TiCo6Si3Ge3 (P3m1) by LDA (VWN) -> mean density of states in a window of roughly ±0.4 eV centred on EF 0.717 states/eV per atom, largest local spin magnetic moment μ_spin 0.000 Bohr magnetons